DFT results

Task: estimate the r2SCAN result for silver at a Σ3 (110) twist grain boundary in body-centered cubic molybdenum (on Mo sites, solute coverage 2.37 atoms/nm²).
Answer: shortest Ag-Mo distance 2.72 Å, Bader charge of the Ag solute -0.65 e and expansion normal to the boundary, relative to the clean one 0.00 Å